Computed values

At the PET-OMAD-S+D3(BJ) (machine-learned potential) level, GaInLi2Se2Te2 in Aem2 shows a volume of 26.1 Å³/atom.